{"formula": "N dangling bond (backed by two Si) near the interface of SiO2 on Si3N4 (model 2)", "case": "at a depth of 5.1 Å in amorphous Si3N4 from interface 1", "xc": "TASK", "remark": "one site in one model; one charge is only metastable; the glass itself may hold the carrier; the same calculation in HSE06 missed its lab check", "Et − Ev (+1/0), a-Si3N4 [eV]": -0.49}